Computed values

With r2SCAN, we obtain for BiNbBaNaO<sub>6</sub> (F-43m) (at a pressure of 12 GPa) a DOS within ~0.2 eV of E<sub>F</sub> of 0.158 states/eV per atom.
With r2SCAN, we obtain for Sn<sub>2</sub>Cu<sub>3</sub>Pd<sub>3</sub> (R-3m) (at a pressure of 4 GPa) an a of 4.337 angstrom, a unit-cell edge length c of 21.65 angstrom, a mass density of 10.56 g/cm3, an avg. NN distance r<sub>NN</sub> of 2.627 angstrom, a shortest Pd–neighbor distance in the first coordination shell of 2.637 angstrom and a maximum first-shell bond length around palladium of 3.081 angstrom.